{"formula": "zincblende BN", "case": "Ti_B defect, net spin moment: 1 μB for charge 0, 2 μB for charge -1", "xc": "HISS", "remark": "this method missed its lab check", "acceptor ionization energy (-/0) [eV]": 5.80, "(-/0) thermodynamic transition level below the conduction band edge [eV]": 0.86}
{"formula": "alpha-As₂Se₃", "case": "Ca_As defect, Wyckoff position 4e, coordinated by 3 Se at 2.42 Å on average", "xc": "DD-RSH-CAM", "remark": "a charge may not be stable; this method missed its lab check", "(+/3+) thermodynamic transition level above the valence band edge [eV]": 0.18, "(+/3+) thermodynamic transition level below the conduction band edge [eV]": 1.98}